Calculated properties

compound & case & method & remark & Rice-Wang change in the work of separation per solute atom (negative if embrittling) (solute at its most stable site on either fracture surface) [eV] & change in the work of separation per area (solute at its most stable site on either fracture surface) [J/m²] & free-surface segregation energy from a substitutional site in bulk NiSi2 (negative if bound) (solute at its most stable site on either fracture surface) [eV] \\
\hline
Co substituting for Ni at the Σ11 (113)[1-10] symmetric tilt grain boundary in fluorite NiSi2 & one solute atom per 0.72 nm² & r2SCAN & not checked against measurements; the cut leaves faces that lie above the crystal's plain ones & 0.09 & 0.02 & 0.32 \\